Compound  Symmetry  Case  Method  Result
Tl2Ba2Cu3F12  Pn-3  -  r²SCAN  mean atomic volume 15 Å3/atom
Zn4GeTe5  P3m1  -  r²SCAN+rVV10  computed bandgap 1.3 eV
TlCu12Al11Te12S12  P1  -  B3LYP  computed energy gap including spin-orbit interaction 1.33 eV; theoretical density 4.51 g/cm^3; decomposition energy (negative if stable) 129 meV/atom
Zn16S15  I-43m  (110) surface  r²SCAN  E_surf 0.5 J/m2